Calculated properties

DFT (PBEsol) gives W₄Si₃Ge₅ (Imm2, No. 44) (at a pressure of 5 GPa) an electronic density of states near the Fermi level (within about 0.4 eV) of 0.206 states/eV per atom.

HSE06+D3 gives CuC2N3 (Cmcm) a volume of 14.5 Å³ per atom.

hybrid DFT (HSE06) predicts that Ru5Rh (P-62m) has a volume of 13.2 Å³ per atom.

SCAN+rVV10 gives Ti₆Ga₂BC (Fm3̄m, No. 225) an electronic density of states near the Fermi level (within about 0.4 eV) of 0.596 states/eV per atom.

DFT (LDA) predicts that Zr2Rh2AsP (P-4m2) has a m_h* (harmonic average over directions) of 0.370 m0.

DFT (r2SCAN) gives SrCa₂As₂ (P3̄m1, No. 164) a lowest zone-center optical phonon frequency (negative if imaginary) of 97.98 cm-1, an average lattice thermal conductivity at 300 K of 3.399 W/mK, a lattice thermal conductivity κ_⊥ (normal to c) at 300 K of 3.316 W/mK, a κ_L along the c axis at 300 K of 3.566 W/mK and a mean κ_lat of the monoisotopic crystal at T = 300 K of 3.416 W/mK.

PET-OMat-S (machine-learned potential) predicts that FeNi₂Te₄ (C2/m, No. 12) (at a pressure of 10 GPa) has a volume of 18.3 Å³ per atom.

DFT (PBEsol) gives MoNb₂N₃ (P6₃/mmc, No. 194) a volume of 10.2 Å³ per atom.

r2SCAN+SOC gives MgCuLa (P6̄2m, No. 189) a volume of 24.8 Å³ per atom.

TPSS predicts that Mg₆TeS₅ (P31m, No. 157) (remark: doubtful: it includes the strain energy of another functional's geometry) has an enthalpy of mixing ΔH_mix from the P63mc end members MgTe and MgS of 16.65 meV/atom.

r2SCAN+rVV10 predicts that Ti2MoWS2Te6 (Cm) has a formation energy per atom of -0.65 eV atom⁻¹.

optB88-vdW gives AuCu2Ag (Pmmm) (remark: doubtful: it includes the strain energy of another functional's geometry) a formation energy per atom of 0.01 eV atom⁻¹.